With DFT (r2SCAN), we obtain for ZrTa2C3 in Immm, no. 71 an electric field gradient Vzz at Zr of -3.09 ×10²¹ V/m², an asymmetry parameter of the electric field gradient at Zr of 0.35, an unsigned quadrupole coupling constant (QCC) of Zr of 13.2 MHz, a position of the highest-frequency peak in the zirconium NQR spectrum of 3.86 MHz, an electric field gradient Vzz at Ta of 4.18 ×10²¹ V/m² and an asymmetry parameter of the electric field gradient at Ta of 0.65. Calculations on Er2Ru2O7 in Fd-3m, no. 227 with DFT (r2SCAN) yield an electric field gradient Vzz at Ru of -15.1 ×10²¹ V/m², an asymmetry parameter of the electric field gradient at Ru of 0.05, an unsigned quadrupole coupling constant (QCC) of Ru of 168 MHz and a position of the highest-frequency peak in the ruthenium NQR spectrum of 50.3 MHz. With DFT (r2SCAN), we obtain for monoclinic LaTaO4 an electric field gradient Vzz at La of 17.1 ×10²¹ V/m², an asymmetry parameter of the electric field gradient at La of 0.22, an unsigned quadrupole coupling constant (QCC) of La of 85.0 MHz, a position of the highest-frequency peak in the lanthanum NQR spectrum of 18.1 MHz, an electric field gradient Vzz at Ta of 10.7 ×10²¹ V/m² and an asymmetry parameter of the electric field gradient at Ta of 0.53. With DFT (r2SCAN), we obtain for ScAgSn in P63mc, no. 186 an electric field gradient Vzz at Sn of 6.06 ×10²¹ V/m² and an asymmetry parameter of the electric field gradient at Sn of 0.00. Calculations on Cs2TcI2Br4 in I4/mmm, no. 139 with r2SCAN+rVV10 yield an electric field gradient Vzz at Cs of 1.21 ×10²¹ V/m², an asymmetry parameter of the electric field gradient at Cs of 0.00, an unsigned quadrupole coupling constant (QCC) of Cs of 0.100 MHz, a position of the highest-frequency peak in the cesium NQR spectrum of 0.021 MHz, an electric field gradient Vzz at Tc of 1.01 ×10²¹ V/m² and an asymmetry parameter of the electric field gradient at Tc of 0.00. With r2SCAN+rVV10, we obtain for TlMgSbTe3 in P21/m, no. 11 an electric field gradient Vzz at Tl of 6.77 ×10²¹ V/m², an asymmetry parameter of the electric field gradient at Tl of 0.17, an electric field gradient Vzz at Mg of 0.31 ×10²¹ V/m², an asymmetry parameter of the electric field gradient at Mg of 0.03, an unsigned quadrupole coupling constant (QCC) of Mg of 1.49 MHz and a position of the highest-frequency peak in the magnesium NQR spectrum of 0.447 MHz. With r2SCAN+U, we obtain for gaudefroyite (Ca4Mn3O3(BO3)3(CO3)) an electric field gradient Vzz at Mn of -1.46 ×10²¹ V/m², an asymmetry parameter of the electric field gradient at Mn of 0.71, an unsigned quadrupole coupling constant (QCC) of Mn of 11.7 MHz, a position of the highest-frequency peak in the manganese NQR spectrum of 3.23 MHz, an electric field gradient Vzz at B of 2.65 ×10²¹ V/m² and an asymmetry parameter of the electric field gradient at B of 0.08. With DFT (r2SCAN), we obtain for Sr5Rh in Pmma, no. 51 an electric field gradient Vzz at Rh of 2.52 ×10²¹ V/m² and an asymmetry parameter of the electric field gradient at Rh of 0.16. With r2SCAN+rVV10, we obtain for WO(P2O7) in C2/m, no. 12 an electric field gradient Vzz at W of -10.5 ×10²¹ V/m² and an asymmetry parameter of the electric field gradient at W of 0.89. With DFT (r2SCAN), we obtain for Mg5Rh6Bi in Cmmm, no. 65 an electric field gradient Vzz at Bi of 2.07 ×10²¹ V/m², an asymmetry parameter of the electric field gradient at Bi of 0.97, an unsigned quadrupole coupling constant (QCC) of Bi of 21.1 MHz and a position of the highest-frequency peak in the bismuth NQR spectrum of 3.23 MHz. Calculations on CsAlBP2O8(OH) in P21/c, no. 14 with DFT (r2SCAN) yield an electric field gradient Vzz at B of -0.24 ×10²¹ V/m², an asymmetry parameter of the electric field gradient at B of 0.11, an unsigned quadrupole coupling constant (QCC) of B of 0.237 MHz and a position of the highest-frequency peak in the boron NQR spectrum of 0.119 MHz. With r2SCAN+rVV10, we obtain for BaSnOS in Pbcm, no. 57 an electric field gradient Vzz at Ba of 14.8 ×10²¹ V/m², an asymmetry parameter of the electric field gradient at Ba of 0.61, an unsigned quadrupole coupling constant (QCC) of Ba of 84.5 MHz, a position of the highest-frequency peak in the barium NQR spectrum of 44.8 MHz, an electric field gradient Vzz at Sn of -23.2 ×10²¹ V/m² and an asymmetry parameter of the electric field gradient at Sn of 0.16. With r2SCAN+rVV10, we obtain for C16H12N2S in P-1, no. 2 an electric field gradient Vzz at S of -18.8 ×10²¹ V/m², an asymmetry parameter of the electric field gradient at S of 0.94, an unsigned quadrupole coupling constant (QCC) of S of 31.6 MHz and a position of the highest-frequency peak in the sulfur NQR spectrum of 18.0 MHz. With r2SCAN+U, we obtain for VAsO2Br in P21/m an electric field gradient Vzz at V of 1.22 ×10²¹ V/m², an asymmetry parameter of the electric field gradient at V of 0.73, an unsigned quadrupole coupling constant (QCC) of V of 1.54 MHz, a position of the highest-frequency peak in the vanadium NQR spectrum of 0.310 MHz, an electric field gradient Vzz at As of -23.7 ×10²¹ V/m² and an asymmetry parameter of the electric field gradient at As of 0.48. Calculations on arsenopyrite-type FeAsSe with DFT (r2SCAN) yield an electric field gradient Vzz at Se of -11.4 ×10²¹ V/m² and an asymmetry parameter of the electric field gradient at Se of 0.29. With DFT (r2SCAN), we obtain for TaW2MoB4 in Pmm2, no. 25 an electric field gradient Vzz at Ta of -1.67 ×10²¹ V/m², an asymmetry parameter of the electric field gradient at Ta of 0.57, an unsigned quadrupole coupling constant (QCC) of Ta of 128 MHz, a position of the highest-frequency peak in the tantalum NQR spectrum of 26.5 MHz, an electric field gradient Vzz at Mo of 2.56 ×10²¹ V/m² and an asymmetry parameter of the electric field gradient at Mo of 0.50. Calculations on Th2PuSe3 in P-3m1, no. 164 with r2SCAN+rVV10 yield an electric field gradient Vzz at Th of -0.74 ×10²¹ V/m², an asymmetry parameter of the electric field gradient at Th of 0.84, an unsigned quadrupole coupling constant (QCC) of Th of 55.8 MHz and a position of the highest-frequency peak in the thorium NQR spectrum of 15.2 MHz. With DFT (r2SCAN), we obtain for Hf2ZrNbN in P4/mmm an electric field gradient Vzz at N of 0.50 ×10²¹ V/m², an asymmetry parameter of the electric field gradient at N of 0.00, an unsigned quadrupole coupling constant (QCC) of N of 0.246 MHz and a position of the highest-frequency peak in the nitrogen NQR spectrum of 0.184 MHz. Calculations on SrAg6Si2 in P4/mmm, no. 123 with DFT (r2SCAN) yield an electric field gradient Vzz at Sr of 0.59 ×10²¹ V/m², an asymmetry parameter of the electric field gradient at Sr of 0.00, an unsigned quadrupole coupling constant (QCC) of Sr of 4.37 MHz, a position of the highest-frequency peak in the strontium NQR spectrum of 0.728 MHz, an electric field gradient Vzz at Si of 1.76 ×10²¹ V/m² and an asymmetry parameter of the electric field gradient at Si of 0.00. With DFT (r2SCAN), we obtain for Pb2Ga(SeO3)2BrF2 in P21, no. 4 an electric field gradient Vzz at Ga of -5.47 ×10²¹ V/m², an asymmetry parameter of the electric field gradient at Ga of 0.35, an unsigned quadrupole coupling constant (QCC) of Ga of 22.6 MHz, a position of the highest-frequency peak in the gallium NQR spectrum of 11.5 MHz, an electric field gradient Vzz at Br of -2.54 ×10²¹ V/m² and an asymmetry parameter of the electric field gradient at Br of 0.93. Calculations on ordered Hf2BiAs0.5P0.5 in P-3m1, no. 164 with DFT (r2SCAN) yield an electric field gradient Vzz at Bi of -9.57 ×10²¹ V/m², an asymmetry parameter of the electric field gradient at Bi of 0.00, an unsigned quadrupole coupling constant (QCC) of Bi of 97.7 MHz, a position of the highest-frequency peak in the bismuth NQR spectrum of 16.3 MHz, an electric field gradient Vzz at As of 0.65 ×10²¹ V/m² and an asymmetry parameter of the electric field gradient at As of 0.00. With DFT (r2SCAN), we obtain for In3AlF6 in Fmmm an electric field gradient Vzz at Al of -0.35 ×10²¹ V/m², an asymmetry parameter of the electric field gradient at Al of 0.41, an unsigned quadrupole coupling constant (QCC) of Al of 1.22 MHz and a position of the highest-frequency peak in the aluminum NQR spectrum of 0.356 MHz. With r2SCAN+U+rVV10, we obtain for Ca2YbCu2O4Br2 in I4/mmm, no. 139 an electric field gradient Vzz at Ca of 0.94 ×10²¹ V/m², an asymmetry parameter of the electric field gradient at Ca of 0.02, an unsigned quadrupole coupling constant (QCC) of Ca of 0.926 MHz, a position of the highest-frequency peak in the calcium NQR spectrum of 0.198 MHz, an electric field gradient Vzz at Cu of 3.24 ×10²¹ V/m² and an asymmetry parameter of the electric field gradient at Cu of 0.02. With r2SCAN+rVV10, we obtain for Cs3BaHg2Cl9 in P-3m1, no. 164 an electric field gradient Vzz at Ba of -6.21 ×10²¹ V/m², an asymmetry parameter of the electric field gradient at Ba of 0.00, an unsigned quadrupole coupling constant (QCC) of Ba of 35.4 MHz and a position of the highest-frequency peak in the barium NQR spectrum of 17.7 MHz.